DFT results

crystal & space group & theory & result \\
\hline
ZnAl$_{4}$As$_{4}$Se & R3m & r²SCAN & mean net atomic charge of Zn from Bader analysis 0.75 e; mean net atomic charge of Al from Bader analysis 2.09 e; mean net atomic charge of As from Bader analysis -2.00 e; mean net atomic charge of Se from Bader analysis -1.10 e \\
K2SrTa2O7 & I4/mmm & r²SCAN & mean net atomic charge of K from Bader analysis 0.85 e; mean net atomic charge of Sr from Bader analysis 1.64 e; mean net atomic charge of Ta from Bader analysis 2.99 e; mean net atomic charge of O from Bader analysis -1.33 e \\
Y$_{4}$BiTe$_{2}$Se & P2/m & r2SCAN+rVV10 & mean net atomic charge of Y from Bader analysis 1.66 e; mean net atomic charge of Bi from Bader analysis -1.81 e; mean net atomic charge of Te from Bader analysis -1.53 e; mean net atomic charge of Se from Bader analysis -1.76 e \\
Rh$_{6}$Sn$_{5}$B$_{2}$ & P$\bar{6}$2m & r²SCAN & mean net atomic charge of Rh from Bader analysis -0.58 e; mean net atomic charge of Sn from Bader analysis 0.66 e; mean net atomic charge of B from Bader analysis 0.09 e \\
VRh$_{5}$In$_{4}$ & P4/mmm & r²SCAN & mean net atomic charge of V from Bader analysis 1.22 e; mean net atomic charge of Rh from Bader analysis -0.77 e; mean net atomic charge of In from Bader analysis 0.66 e \\
Sr$_{3}$Pt$_{7}$Cu$_{2}$ & R$\bar{3}$m & r²SCAN & mean net atomic charge of Sr from Bader analysis 1.41 e; mean net atomic charge of Pt from Bader analysis -0.66 e; mean net atomic charge of Cu from Bader analysis 0.20 e \\
ZrMnSi & Pnma & r²SCAN & mean net atomic charge of Zr from Bader analysis 1.42 e; mean net atomic charge of Mn from Bader analysis 0.08 e; mean net atomic charge of Si from Bader analysis -1.51 e \\
matlockite-type PmOCl & - & r²SCAN & mean net atomic charge of Pm from Bader analysis 2.18 e; mean net atomic charge of O from Bader analysis -1.38 e; mean net atomic charge of Cl from Bader analysis -0.80 e \\
ScPd$_{2}$Ga$_{2}$Sn & P$\bar{3}$m1 & r²SCAN & mean net atomic charge of Sc from Bader analysis 1.51 e; mean net atomic charge of Pd from Bader analysis -0.92 e; mean net atomic charge of Ga from Bader analysis 0.07 e; mean net atomic charge of Sn from Bader analysis 0.18 e \\
Tb$_{2}$OsB$_{6}$ & Pbam & r²SCAN & mean net atomic charge of Tb from Bader analysis 1.63 e; mean net atomic charge of Os from Bader analysis -0.12 e; mean net atomic charge of B from Bader analysis -0.52 e \\
HfPdCu$_{4}$ & F$\bar{4}$3m & r²SCAN & mean net atomic charge of Hf from Bader analysis 1.74 e; mean net atomic charge of Pd from Bader analysis -0.70 e; mean net atomic charge of Cu from Bader analysis -0.26 e \\
Mo$_{5}$N$_{6}$ & P6$_{3}$/mcm & r²SCAN & mean net atomic charge of Mo from Bader analysis 1.62 e; mean net atomic charge of N from Bader analysis -1.35 e \\